Crystal & Space group & Method & Calculated energy band gap [eV] \\
\hline
Ni₃PdO₆ & R3 & DFT-HSE06 & 1.66 \\
LiPbAuS₂ & P2/c & DFT-HSE06 & 1.11 \\